DFT results

## amorphous InGaZnO_x (In/Ga/Zn molar ratio 1/1/2), Ga atom (bonded to 4 O at 1.81 to 1.89 Å), defect-free, quenched sample 5
HSE06 on r²SCAN geometries results
remark: such values missed their lab check; a learned potential made the glass
gallium-71 quadrupolar coupling C_Q: -12.2 MHz

## near-interface regular Zr–O bond, a-ZrO2 on a-SiO2, 2.1 Å into the amorphous ZrO2 from interface 1, total charge 0, reaction: Zr-O + H2O → Zr-OH + H-O
r²SCAN results
remark: one path at one site in one model; the bonds that change differ from those named; an end point may not be fully relaxed; may include a change elsewhere in the stack; more than one step, with one saddle converged; not checked against measurements
forward reaction barrier: 1.75 eV

## the gas-phase dissociation CuCp(OH) → CuCp + OH
r²SCAN-D4//ωB97X-D3(BJ) results
remark: not checked against measurements; the double hybrid and the other functionals disagree
bond dissociation energy at 0 K: 3.42 eV

## elemental silicon, Te_Si-B_Si complex, in its lowest form at each charge
r²SCAN results
charge-state +1 relaxation volume, Fermi level pinned to the valence band edge: -3.2 Å³
relaxation volume in charge state +1 with the Fermi level at the conduction band minimum: -6.0 Å³
strain derivative of the defect formation energy, dE_f/dε, for biaxial tension in the (001) plane, q = +1, E_F at the VBM: 24 meV/%
minimum ∂E_form/∂ε over orientations, uniaxial tension along [110] with lateral relaxation, charge state +1, Fermi level at E_v: 4 meV/%
formation energy change per unit tensile strain under [110] uniaxial stress, highest value over orientations, q = +1, E_F at the valence band maximum: 19 meV/%

## α-quartz silicon(IV) oxide (#154), H_i-F_i complex, charge +1, spin 1/2, about C1 symmetry, nucleus: O with 2 Si at 1.69 to 1.81 Å, with the most spin
DD-PBE0 on HSE06 geometries results
remark: HSE06, which gave the structure, may spread the hole too far
¹⁷O A_iso: -67.0 MHz
¹⁷O axial hyperfine parameter b with A∥ = a + 2b: -134 MHz
e²qQ/h for ¹⁷O: -13.5 MHz
spin density integrated over the atom's Voronoi cell: 0.847 electrons

## an isolated pair of neutral P and Xe atoms, lowest electronic state found, relative to the separate atoms
scalar-relativistic Hartree-Fock results
remark: not checked against measurements
interatomic potential energy U(r) at r = 0.6 Å: 898.4 eV
interatomic potential energy U(r) at r = 0.7 Å: 547.6 eV
interatomic potential energy U(r) at r = 0.8 Å: 346.8 eV
interatomic potential energy U(r) at r = 0.9 Å: 231.5 eV
interatomic potential energy U(r) at r = 1 Å: 161.1 eV
interatomic potential energy U(r) at r = 1.1 Å: 113.8 eV

## bare α-Al2O3(0001), surface Al atom (bonded to 3 O, and to N of the adsorbate; 0.1 Å above the adsorbate-free surface's top heavy atom) beside intact adsorbed NF3, coverage 0.73 per nm²
PBEsol ΔSCF on r²SCAN+rVV10 geometries results
remark: its lab check passed, but had no case like this; at best metastable, as a reacted form is lower
ΔBE(Al 2p3/2) vs. the substrate peak: 0.23 eV

## 2H-molybdenum(IV) selenide, Sn_Mo
DD-RSH-CAM results
nearest-neighbor Sn-Se distance (charge state -2): 2.62 Å
Sn off-site displacement, q = -2: 0.06 Å

## aqueous cleavage of the Si-Si bond of Si(OSiH3)2(SiH3)-SiH3 (a cluster model of silicon under its native oxide) by F⁻, 3 further explicit waters, etchant at 1 mol/L, associative path
r²SCAN-D4/SMD//B3LYP-D4 results
remark: this method missed its lab check; rough, as its top isn't a saddle
Gibbs free energy of activation ΔG‡ at 25 °C for the greatest climb from the reactants or any previously reached minimum: 70.7 kJ/mol
log10 of the per-bond transition state theory rate in s⁻¹ at 25 °C in 1 M etchant: 0.4

## gas-phase cleavage of the Sr⁺–H bond in SrH⁺ to give Sr⁺ and H
ωB97M-V//ωB97X-D3(BJ) results
remark: not checked against measurements
ΔE_diss(0 K): 2.23 eV

## clean β-Ga2O3(010) surface, etch step HF(g) → F (on 1 Ga) + H (on 1 O) (HF splitting its H-F bond, starting over Ga and O), 1.37 nm² cell
r²SCAN+rVV10 results
remark: not checked against measurements; the surface is metastable, as it has a lower form
product energy relative to the separated reactants: -2.20 eV
energy of the same dissociation (from the separated reactants to its lowest product found, which may be bonded otherwise than in the equation): -2.51 eV

## nickel monosilicide (#62), MnP-type structure, axes b < a < c, in compression along [001], other stresses relaxed
r²SCAN results
lowest vibrational frequency of a small supercell strained 8% in compression (rigid translations removed, imaginary shown as negative): 3.92 THz

## TiSi2 (Fddd), C54 structure, axes b < a < c, in tension along [110], other stresses relaxed
r²SCAN results
tensile Cauchy stress σ at a strain of 14%: 22.9 GPa
tensile Cauchy stress σ at a strain of 14.6%: 23.0 GPa
tensile Cauchy stress σ at a strain of 15%: 22.8 GPa
tensile Cauchy stress σ at a strain of 15.3%: 22.8 GPa
tensile Cauchy stress σ at a strain of 15.6%: 22.0 GPa
tensile Cauchy stress σ at a strain of 16.2%: 21.2 GPa

## free pair of neutral zinc and antimony atoms, lowest electronic state found
scalar-relativistic r²SCAN results
energy separation of the two lowest-lying electronic configurations found at an internuclear distance of 0.35 Å: 0.92 eV
energy separation of the two lowest-lying electronic configurations found at an internuclear distance of 0.5 Å: 0.40 eV
energy separation of the two lowest-lying electronic configurations found at an internuclear distance of 1.1 Å: 0.35 eV
energy separation of the two lowest-lying electronic configurations found at an internuclear distance of 1.2 Å: 0.23 eV
energy separation of the two lowest-lying electronic configurations found at an internuclear distance of 1.3 Å: 0.72 eV
energy separation of the two lowest-lying electronic configurations found at an internuclear distance of 2 Å: 0.66 eV

## missing oxygen atom in a low-density amorphous InGaZnO4 network of 5.53 g/cm³, 168-atom sample no. 6, Fermi level at the conduction band minimum, against ½O2
HSE06 (relaxed in HSE06) results
remark: a learned potential made the glass; not checked against measurements
formation energy of the most stable site plus percolation barrier for migration, charge +2: 3.79 eV

## NH3-assisted hydrolysis of the Si–N bond in the silicon nitride cluster model Si(NH2)3-NHSiH3 in aqueous solution, 3 further explicit waters, etchant at 1 mol/L, associative path
PBE0-D3(BJ)/SMD//B3LYP-D4 results
remark: this method missed its lab check; the change with temperature is unreliable; ωB97M-V's Si-N barriers are far below those from measured etch rates
log10 of the per-bond transition state theory rate in s⁻¹ at 80 °C in 1 M etchant: 2.4

## bare Ru(0001), reaction MoOCl4 → MoOCl3* + Cl* (dissociative adsorption), 1.01 nm² cell
r²SCAN+rVV10 results
remark: not checked against measurements
best-site reaction energy, separated reactants to product (best of the sites found): -5.84 eV

## CH3NCH2 adsorbed on Ir(111)
r²SCAN+rVV10//rev-vdW-DF2 results
remark: the same calculation in rev-vdW-DF2 missed its lab check
adsorption energy E_ads (negative = bound): -2.27 eV
E_f [CH4(g)/NH3(g)/H2(g) reference]: 1.22 eV

## the reaction CH2C(CH2)NCHC* → CH2C(CH2)N* + CHC* on Ni-terminated δ-Ni2Si(100) (axes b < a < c)
harmonic transition-state theory on rev-vdW-DF2 results
remark: this method missed its lab check on barriers; the surface itself rearranges
log10 of the forward rate coefficient in s⁻¹ at 200 °C: -0.1
log10 of the forward rate coefficient in s⁻¹ at 300 °C: 2.3
log10 of the forward rate coefficient in s⁻¹ at 400 °C: 4.0

## HfBeSi (#194), r2SCAN structure
r²SCAN + spin-orbit coupling + Boltzmann transport with a constant relaxation time results
remark: the same calculation in r2SCAN missed its lab check on Hall coefficients for a constant mean free path; a component's sign depends on the scattering that is assumed
ordinary R_H at 295 K (H ∥ a, low-field limit, negative if electron-like): 51.2 ×10⁻¹⁰ m³/C
weak-field ordinary Hall constant at 295 K for a c-axis field (positive if hole-like): -14.6 ×10⁻¹⁰ m³/C
directional mean of the ordinary Hall coefficient for ω_cτ ≪ 1 at 295 K (R_H < 0 for electrons): 29.3 ×10⁻¹⁰ m³/C

## hcp Ru(0001) / 7 atomic planes of Ta-terminated rock-salt TaN(111) / fcc Cu(111) junction, listed from the bottom up, matched at 12:9:13 surface cells, strained by up to 1.4%, each crystal's close-packed rows turned from the last one's by 30° then 14°
PBEsol + Landauer transport results
remark: the same calculation in r2SCAN missed its lab check on sharp joins of pure metals; an idealized interface; a lower structure may exist
resistance-area product: 1.59 fΩ m²
mean probability of electron backscattering into the lower Ru for incidence from that side: 75.0 %
average electron reflection coefficient, incident from the top Cu: 61.3 %
Landauer G/A: 0.4293 ×10¹⁵ S/m²

## amorphous GaZnO_x (Ga/Zn = 1/2), O atom (bonded to 2 Ga and 2 Zn; 3.71 Å from the defect) at an O vacancy (charge +2; the missing O was bonded to 4 Zn; nearest metals Zn at 2.2 Å, Zn at 2.6 Å, Zn at 3.0 Å, Ga at 3.1 Å and Zn at 3.2 Å)
LAK on r²SCAN geometries results
remark: such values missed their lab check; a learned potential made the glass
nuclear quadrupole coupling constant C_Q of ¹⁷O: 1.81 MHz

## free pair of neutral gold and mercury atoms, lowest electronic state found, spin-unrestricted
scalar-relativistic Hartree-Fock results
remark: unlike r2SCAN's
N_α − N_β at R = 0.45 Å: 3
N_α − N_β at R = 1.2 Å: 3

## chlorinated monoclinic HfO2(-111), with 9.2 Cl per nm², reaction HfI3* + Cl* + HI(g) → HfI4* + HCl(g) at a top Hf atom (originally bonded to 4 O and 3 Cl), 1.31 nm² cell
HSE06-D3(BJ)//r²SCAN+rVV10 results
remark: not checked against measurements; includes the strain of a crowded layer; may include a rearrangement of the surface
reaction energy for uptake of the ligand: 0.01 eV